r2SCAN meta-GGA run on ZrCoGe in Pnma, (001) face, 14.3 Å thick layer finished: surface formation energy = 2.53 J/m2
r2SCAN meta-GGA run on Hf₂IrPd in C2/m, (001) face, 13.3 Å thick layer finished: N(E) within ~0.2 eV of EF = 0.703 states/eV per atom
GGA-PBEsol run on BaSrPd₂Pb₆ in Amm2 finished: polycrystalline P-wave velocity = 2.700 km/s, polycrystalline shear wave velocity = 1.132 km/s, Debye temperature from elastic constants = 124.3 K
v2-sregTM run on PtGaGe in F-43m, (110) face, 4.2 Å thick layer (remark: doubtful) finished: WF = 4.66 eV
WC run on Li₂Cu₆ZrTiTe₈ in F-43m finished: volume per atom = 24.8 Å³ per atom
HSE06 hybrid DFT run on Bi₃NbO₇ in C222₁, neutral bismuth on the niobium site, 44-atom cell, μi = μi(pure element) (remark: doubtful: it includes the strain energy of another functional's geometry) finished: energy of formation = 7.40 eV
HSE06 hybrid DFT run on Cu3Au-type TiIr₃, tungsten at the titanium position, 1/8 substitution (remark: doubtful: it includes the strain energy of another functional's geometry) finished: ΔE_sub = 1.06 eV
HSE06 hybrid DFT run on Ga₅AlAs₂Sb₄ in Cm, neutral gallium on the arsenic site (next to 4 Ga), 36-atom cell, μi = μi(pure element) (remark: doubtful: it includes the strain energy of another functional's geometry) finished: energy of formation = 2.07 eV
r2SCAN+rVV10 run on 6R-tantalum diselenide in R3m, tungsten at the tantalum position (site 1 of 2), 1/8 substitution (remark: doubtful: it includes the strain energy of another functional's geometry) finished: ΔE_sub = 1.84 eV
r2SCAN meta-GGA run on ZrAg₄ in Immm, (001) face, 14.5 Å thick layer finished: surface formation energy = 0.96 J/m2
GGA-PBEsol run on Ta₅NbMo₆ in Immm finished: volume per atom = 16.3 Å³ per atom
HSE06 hybrid DFT run on BaZnTiSe4 in P4/nbm, (101) surface, 9.6 Å film finished: E_vac − E_CBM = 3.28 eV
r2SCAN+D4 run on Ba2LaCu3O7 in P4mm, Cl substituting for O (site 3 of 4), 1 in 28 (remark: doubtful) finished: ΔE_sub = 1.52 eV
GGA-PBEsol run on CaNi₃Al₂ in P6/mmm, strontium at the calcium position, 1/6 substitution finished: N(E) within ~0.4 eV of EF = 0.455 states/eV per atom
r2SCAN meta-GGA run on nickel selenide in P6₃/m, (0001) face, 5.6 Å thick layer finished: WF = 5.13 eV
r2SCAN meta-GGA run on Cs₂TlMnCl₆ in Fm-3m, (110) face, 7.5 Å thick layer finished: maximum site-projected spin moment = 3.743 Bohr magnetons